Computed values

PBE0 run on BaScAuSe3 [P21/m], neutral Ba vacancy, 24-atom cell finished: calculated widest gap in the density of states around E_F = 0.526 eV, calculated E_gap (HOMO-LUMO) = 0.526 eV
PET-MAD-S 1.6 (machine-learned potential) run on HfPd6Ag [P4/mmm, tetragonal], Au(Ag) center, 1/4 substitution finished: substitutional energy = 0.0 eV
HSE run on InAl3P2As2 [Cm], (010) surface, 8.0 Å film finished: E_vac − E_VBM = 5.9 eV
HSE run on RhSn2 [I4/mcm, tetragonal], Cd(Sn) center, 1/16 substitution (remark: doubtful: it includes the strain energy of another functional's geometry) finished: substitutional energy = 0.3 eV
r²SCAN run on Heusler HfNi2Al (110), slab thickness = 6.4 Å (remark: doubtful: it includes the strain energy of another functional's geometry) finished: E_surf = 1.9 J/m2
GGA-PBEsol run on HfFe2Ge (110) [Fm-3m, cubic], slab thickness = 4.2 Å finished: vacuum work function = 3.9 eV
GGA-PBEsol run on β-cobalt pyroarsenate (110), slab thickness = 9.9 Å finished: total magnetic moment per atom = 0.5 μ_B/atom
HSE12 run on WC-type tantalum nitride finished: N(E) within ~0.4 eV of E_F = 0.021 states/eV per atom
HSE06+D3(BJ) run on Ti2Pd3Te8Se2 [P3m1, trigonal], Zr(Ti) center (next to 3 Se and 3 Te), 1/6 substitution finished: N(E) within ~0.4 eV of E_F = 0.410 states/eV per atom
HSE run on SnGeCSi5 [P222, orthorhombic] finished: calculated bandgap energy = 0.0 eV
PET-MAD-S 1.6 (machine-learned potential) run on CdHgZn2Te4 [Pm, monoclinic] finished: arithmetic mean of the Voigt and Reuss shear moduli = 15.89 GPa, E_VRH = 42.35 GPa, Poisson's ratio (Voigt–Reuss–Hill average) = 0.332, polycrystalline P-wave velocity = 3.189 km s⁻¹, shear sound speed (polycrystalline) = 1.598 km s⁻¹, Debye temperature Θ_D from the average sound velocity = 168.4 K
HISS run on Zn2WO4 (001) [C2/c, monoclinic], slab thickness = 10.8 Å (remark: doubtful: the cells may differ in a second way, such as a distortion that only some of them made, so their differences needn't come from the stated change) finished: E_vac − E_VBM = 5.6 eV
HSE run on HfMo3Se2Te6 [P3m1], Br substituting for Te (site 6 of 6), 1 in 24 finished: N(E) within ~0.4 eV of E_F = 0.145 states/eV per atom
SG4 run on Nb6PtAg [Pm-3, cubic], Li(Ag) center, 1/4 substitution finished: substitutional energy = 0.7 eV
WC run on HfTi2TaN4 [Pmm2, orthorhombic] finished: N(E) within ~0.4 eV of E_F = 0.405 states/eV per atom
GGA-PBEsol run on ZrPtGe [P63mc], (11-20) surface, 4.3 Å film finished: E_surf = 1.8 J/m2
EAM (force field) run on Ta3WMo2 [Cmmm, orthorhombic] finished: min. optical phonon freq. at Γ (imag. as negative) = 109.0 cm-1
DFT-LDA run on gallium(I) tetrachloroaluminate [P21/c, monoclinic], O(Cl) center (site 2 of 4), 1/16 substitution (remark: doubtful: it includes the strain energy of another functional's geometry) finished: substitutional energy = -0.2 eV
HSE run on SrPd4Ag [F-43m, cubic], V(Sr)[0] center, 24-site supercell, all Δμ = 0 relative to the elemental phases (remark: doubtful: it includes the strain energy of another functional's geometry) finished: formation enthalpy = 4.1 eV
TM run on Ti5MoN6 [I4/mmm] finished: N(E) within ~0.4 eV of E_F = 0.760 states/eV per atom
rMS-RPBEl run on Sc3Al2As3Se3 [Pmm2, orthorhombic] finished: calculated bandgap energy = 1.6 eV
PET-OMAD-S (machine-learned potential) run on Ag2Cu3 (100) [P4/mmm, tetragonal], slab thickness = 4.2 Å finished: E_surf = 1.6 J/m2
HSE run on Y5Ge3 [P63/mcm, hexagonal], Pd(Ge) center, 1/12 substitution finished: substitutional energy = 1.0 eV
r²SCAN+rVV10 run on D019 Ni3In, Pt(Ni) center, 1/18 substitution (remark: doubtful) finished: total magnetization of the cell = 4.9 μB